Calculated properties

When a Si dangling bond (backed by three C) with added OH near the interface of SiO2 on the polar faces of 4H-SiC (at a depth of 0.8 Å in 4H-SiC, measured from interface 1 between its Si face (0001) and SiO<sub>2</sub>) is calculated with DFT-r2SCAN (remark: one site in one model; shallow levels aren't counted; a lower structure may be missing), the equilibrium defect charge for any Fermi-level position in the band gap of 4H-SiC is 0.00 e. We ran DFT-HSE06 on a Si dangling bond with three C neighbors and an added H atom near the 4H-SiC(0001)/Al<sub>2</sub>O<sub>3</sub> interface (at a depth of 0.9 Å in 4H-SiC, measured from interface 1 between its Si face (0001) and Al<sub>2</sub>O<sub>3</sub>) (remark: one site in one model; shallow levels aren't counted; a lower structure may be missing) and found that its equilibrium defect charge for any Fermi-level position in the band gap of 4H-SiC is 0.00 e.